amorphous InGaZnO4 generated with a cooling rate of 3 K/ps, Zn atom (bonded to 6 O; 3.46 Å from the defect) at an O vacancy (charge +2; the missing O was bonded to 2 In and 2 Ga; nearest metals Ga at 2.0 Å, Ga at 2.3 Å, In at 2.5 Å, In at 2.5 Å and Ga at 3.0 Å) by r2SCAN (remark: not checked against measurements; a learned potential made the glass; without the cell's charged background, about 0.2 eV higher per unit of positive charge; with the core hole its sign may differ) -> ΔE_B(Zn 1s, initial state) with respect to the pristine-film Zn average -0.37 eV, Zn 1s binding energy shift without final-state effects, relative to the same atom in the absence of the defect -0.23 eV
a-InGaZnO (In:Ga:Zn = 1:1:4), Zn atom (bonded to 4 O; 3.82 Å from the defect) at an O vacancy holding two H (charge 0; as two H on metals; the missing O was bonded to 4 Zn; nearest metals Zn at 1.9 Å, Zn at 2.0 Å, Zn at 2.1 Å, Zn at 2.1 Å and Zn at 3.7 Å) by r2SCAN (remark: not checked against measurements; a learned potential made the glass; includes a lasting rearrangement of the glass; with the core hole its sign may differ) -> ΔE_B(Zn 1s, initial state) with respect to the pristine-film Zn average 0.10 eV, Zn 1s binding energy shift without final-state effects, relative to the same atom in the absence of the defect 0.17 eV
a-InGaZnO (In:Ga:Zn = 2:2:1), Zn atom (bonded to 4 O; to 5 O without the defect; 2.71 Å from the defect) at interstitial H (charge -1; as a hydroxyl; nearest metals Ga at 2.4 Å, In at 2.4 Å, Zn at 2.5 Å, Zn at 2.7 Å and In at 3.1 Å) by r2SCAN (remark: not checked against measurements; a learned potential made the glass; metals trap two of the electrons, and in HSE06 such forms are almost never as stable as charge +1; includes a lasting rearrangement of the glass; without the cell's charged background, about 0.2 eV higher per unit of positive charge; with the core hole its sign may differ) -> ΔE_B(Zn 1s, initial state) with respect to the pristine-film Zn average -0.18 eV, Zn 1s binding energy shift without final-state effects, relative to the same atom in the absence of the defect -0.23 eV
amorphous oxide of In and Zn in the atomic ratio 1:2, Zn atom (bonded to 4 O and 1 H; to 5 O without the defect; 1.98 Å from the defect) at an O vacancy holding one H (charge -1; as H on metal; the missing O was bonded to 1 In and 2 Zn; nearest metals Zn at 1.8 Å, Zn at 2.0 Å, In at 2.2 Å, In at 3.2 Å and Zn at 3.3 Å) by r2SCAN (remark: not checked against measurements; a learned potential made the glass; it may ionize in a larger cell; metals trap two of the electrons, and in HSE06 such forms are almost never as stable as charge +1; without the cell's charged background, about 0.2 eV higher per unit of positive charge; with the core hole its sign may differ) -> ΔE_B(Zn 1s, initial state) with respect to the pristine-film Zn average 0.57 eV, Zn 1s binding energy shift without final-state effects, relative to the same atom in the absence of the defect 0.91 eV
amorphous In-Ga-Zn oxide (In:Ga:Zn = 3:1:2), Zn atom (bonded to 5 O; to 4 O without the defect; 3.43 Å from the defect) at an O vacancy holding one H (charge +1; as H on metal; the missing O was bonded to 1 In, 1 Ga and 2 Zn; nearest metals Ga at 1.7 Å, In at 2.2 Å, Zn at 2.9 Å, Zn at 3.0 Å and Zn at 3.0 Å) by r2SCAN (remark: not checked against measurements; a learned potential made the glass; includes a lasting rearrangement of the glass; without the cell's charged background, about 0.2 eV higher per unit of positive charge; with the core hole its sign may differ) -> ΔE_B(Zn 1s, initial state) with respect to the pristine-film Zn average 0.21 eV, Zn 1s binding energy shift without final-state effects, relative to the same atom in the absence of the defect 0.20 eV
amorphous In-Zn oxide (In:Zn = 1:3), Zn atom (bonded to 4 O; 2.62 Å from the defect) at interstitial H (charge +1; as a hydroxyl; nearest metals Zn at 2.5 Å, Zn at 2.5 Å, Zn at 2.5 Å, Zn at 2.6 Å and Zn at 2.7 Å) by r2SCAN (remark: not checked against measurements; a learned potential made the glass; without the cell's charged background, about 0.2 eV higher per unit of positive charge; with the core hole its sign may differ) -> ΔE_B(Zn 1s, initial state) with respect to the pristine-film Zn average 0.03 eV, Zn 1s binding energy shift without final-state effects, relative to the same atom in the absence of the defect 0.10 eV
a-InGaZnO (In:Ga:Zn = 2:1:1), Zn atom (bonded to 4 O and 1 H; to 5 O without the defect; 1.86 Å from the defect) at an O vacancy holding one H (charge +1; as H on metal; the missing O was bonded to 2 Ga and 1 Zn; nearest metals Ga at 1.8 Å, Zn at 1.9 Å, Ga at 2.6 Å, Ga at 2.7 Å and Ga at 3.7 Å) by r2SCAN (remark: not checked against measurements; a learned potential made the glass; without the cell's charged background, about 0.2 eV higher per unit of positive charge; with the core hole its sign may differ) -> ΔE_B(Zn 1s, initial state) with respect to the pristine-film Zn average 0.60 eV, Zn 1s binding energy shift without final-state effects, relative to the same atom in the absence of the defect 0.32 eV
amorphous In-Ga-Zn oxide (In:Ga:Zn = 1:1:2), Zn atom (bonded to 4 O; 3.38 Å from the defect) at an O vacancy holding one H (charge -1; as H on metal; the missing O was bonded to 1 In, 1 Ga and 2 Zn; nearest metals Zn at 2.0 Å, Ga at 2.0 Å, In at 2.1 Å, Zn at 2.3 Å and Zn at 3.4 Å) by r2SCAN (remark: not checked against measurements; a learned potential made the glass; it may ionize in a larger cell; metals trap two of the electrons, and in HSE06 such forms are almost never as stable as charge +1; without the cell's charged background, about 0.2 eV higher per unit of positive charge; with the core hole its sign may differ) -> ΔE_B(Zn 1s, initial state) with respect to the pristine-film Zn average -0.13 eV, Zn 1s binding energy shift without final-state effects, relative to the same atom in the absence of the defect 0.04 eV
amorphous oxide of Ga and Zn in the atomic ratio 1:2, Zn atom (bonded to 4 O; 3.77 Å from the defect) at interstitial H (charge +1; as a hydroxyl; nearest metals Zn at 2.5 Å, Zn at 2.7 Å, Zn at 2.8 Å, Ga at 2.8 Å and Ga at 3.1 Å) by r2SCAN (remark: not checked against measurements; a learned potential made the glass; includes a lasting rearrangement of the glass; without the cell's charged background, about 0.2 eV higher per unit of positive charge; with the core hole its sign may differ) -> ΔE_B(Zn 1s, initial state) with respect to the pristine-film Zn average -0.01 eV, Zn 1s binding energy shift without final-state effects, relative to the same atom in the absence of the defect 0.02 eV
a-InGaZnO (In:Ga:Zn = 2:1:2), Zn atom (bonded to 3 O; to 4 O without the defect; 1.49 Å from the defect) at an O vacancy (charge 0; the missing O was bonded to 1 In, 1 Ga and 2 Zn; nearest metals Zn at 1.5 Å, Ga at 1.7 Å, In at 1.9 Å, Zn at 2.6 Å and Zn at 3.6 Å) by r2SCAN (remark: not checked against measurements; a learned potential made the glass; with the core hole its sign may differ) -> ΔE_B(Zn 1s, initial state) with respect to the pristine-film Zn average 0.91 eV, Zn 1s binding energy shift without final-state effects, relative to the same atom in the absence of the defect 1.11 eV
a-InGaZnO (In:Ga:Zn = 4:1:1), Zn atom (bonded to 5 O; to 4 O without the defect; 2.82 Å from the defect) at interstitial H (charge +1; as a hydroxyl; nearest metals Zn at 2.2 Å, Zn at 2.3 Å, In at 2.7 Å, In at 2.7 Å and In at 2.8 Å) by r2SCAN (remark: not checked against measurements; a learned potential made the glass; includes a lasting rearrangement of the glass; without the cell's charged background, about 0.2 eV higher per unit of positive charge; with the core hole its sign may differ) -> ΔE_B(Zn 1s, initial state) with respect to the pristine-film Zn average -0.34 eV, Zn 1s binding energy shift without final-state effects, relative to the same atom in the absence of the defect -0.08 eV
amorphous In-Zn oxide (In:Zn = 1:1), Zn atom (bonded to 4 O; 2.66 Å from the defect) at interstitial H (charge -1; as H on metal; nearest metals Zn at 1.6 Å, In at 1.9 Å, Zn at 2.4 Å, Zn at 2.7 Å and In at 2.8 Å) by r2SCAN (remark: not checked against measurements; a learned potential made the glass; usually not the lowest form at this charge; without the cell's charged background, about 0.2 eV higher per unit of positive charge; with the core hole its sign may differ) -> ΔE_B(Zn 1s, initial state) with respect to the pristine-film Zn average 0.15 eV, Zn 1s binding energy shift without final-state effects, relative to the same atom in the absence of the defect 0.21 eV
a-InGaZnO (In:Ga:Zn = 1:3:6), Zn atom (bonded to 4 O; to 5 O without the defect; 3.60 Å from the defect) at interstitial H (charge -1; as a hydroxyl; nearest metals Zn at 2.4 Å, Zn at 2.7 Å, In at 2.7 Å, In at 2.7 Å and In at 2.8 Å) by r2SCAN (remark: not checked against measurements; a learned potential made the glass; metals trap two of the electrons, and in HSE06 such forms are almost never as stable as charge +1; includes a lasting rearrangement of the glass; without the cell's charged background, about 0.2 eV higher per unit of positive charge; with the core hole its sign may differ) -> ΔE_B(Zn 1s, initial state) with respect to the pristine-film Zn average 0.24 eV, Zn 1s binding energy shift without final-state effects, relative to the same atom in the absence of the defect 0.65 eV
a-InGaZnO (In:Ga:Zn = 2:1:3), Zn atom (with a share of the trapped electrons; neighbours O at 2.04, 2.04 and 2.07 Å; nearest metal Zn at 2.43 Å; 3.61 Å from the defect) at interstitial H (charge -1; as a hydroxyl; nearest metals Zn at 2.3 Å, Zn at 2.4 Å, Zn at 2.5 Å, In at 2.5 Å and Zn at 2.7 Å) by r2SCAN (remark: not checked against measurements; a learned potential made the glass; it may ionize in a larger cell; metals trap two of the electrons, and in HSE06 such forms are almost never as stable as charge +1; includes a lasting rearrangement of the glass; without the cell's charged background, about 0.2 eV higher per unit of positive charge; with the core hole its sign may differ) -> ΔE_B(Zn 1s, initial state) with respect to the pristine-film Zn average 0.21 eV, Zn 1s binding energy shift without final-state effects, relative to the same atom in the absence of the defect 0.64 eV
a-InGaZnO (In:Ga:Zn = 5:1:6), Zn atom (bonded to 5 O; 3.97 Å from the defect) at an O vacancy holding two H (charge 0; as two H on metals; the missing O was bonded to 1 In and 3 Zn; nearest metals Zn at 1.9 Å, Zn at 1.9 Å, In at 2.1 Å, Zn at 2.2 Å and In at 3.6 Å) by r2SCAN (remark: not checked against measurements; a learned potential made the glass; with the core hole its sign may differ) -> ΔE_B(Zn 1s, initial state) with respect to the pristine-film Zn average -0.01 eV, Zn 1s binding energy shift without final-state effects, relative to the same atom in the absence of the defect 0.18 eV
amorphous In-Ga-Zn oxide (In:Ga:Zn = 5:1:3), Zn atom (bonded to 3 O and 1 H; to 4 O without the defect; 1.65 Å from the defect) at an O vacancy holding one H (charge -1; as H on metal; the missing O was bonded to 1 Ga and 2 Zn; nearest metals Zn at 2.0 Å, Zn at 2.0 Å, Ga at 2.1 Å, In at 2.6 Å and Ga at 3.3 Å) by r2SCAN (remark: not checked against measurements; a learned potential made the glass; metals trap two of the electrons, and in HSE06 such forms are almost never as stable as charge +1; without the cell's charged background, about 0.2 eV higher per unit of positive charge; with the core hole its sign may differ) -> ΔE_B(Zn 1s, initial state) with respect to the pristine-film Zn average 0.81 eV, Zn 1s binding energy shift without final-state effects, relative to the same atom in the absence of the defect 0.57 eV